Within sX-LDA, Sr2AuSb [Fm-3m] is found to have a calculated band gap of 0.68 eV.
AgBiS [Pnma] was studied in optB88-vdW, where its calculated band gap equals 0.00 eV.
Within HISS, Al3P2As [Pmn21] (on the lattice of Ga3P2As) is found to have a calculated band gap of 2.25 eV.
Within PBEsol0, Sn2Pb3Se2Te3 [R3m] ([1-100] axis strained by -2.4%, remaining dimensions unchanged) is found to have a calculated band gap of 0.63 eV.
MgRhCuGa [F-43m] was studied in HSE12s, where its calculated band gap equals 0.00 eV.
HgGeF6 [R-3m] (at the lattice parameters of HgHfF6) was studied in LDA (VWN), where its calculated band gap equals 1.81 eV.
NbTe2Br2 [P-1] (+3% isotropic strain within the (001) plane) was studied in M06-HF, where its calculated band gap equals 5.90 eV.
HfTaVSi6 [P2] was studied in HSE06, where its calculated band gap equals 0.00 eV.